| crystal | functional | remark | result |
|---|---|---|---|
| gas-phase reaction YCl2(NiPr2) → YCl2 + NiPr2 | ωB97M-V//PBE0-D3(BJ) | not checked against measurements | bond dissociation enthalpy at 298 K 385.5 kJ/mol; Gibbs energy of reaction at 298 K and 1 bar 331 kJ/mol; Gibbs energy of reaction at 500 K and 1 bar 291 kJ/mol; Gibbs energy of reaction at 700 K and 1 bar 252 kJ/mol |
| gas-phase reaction Ru(iPrCp)2 → Ru(iPrCp) + iPrCp | ωB97M(2)//PBE0-D3(BJ) | not checked against measurements; far from the other functionals | bond dissociation enthalpy at 298 K 633.3 kJ/mol |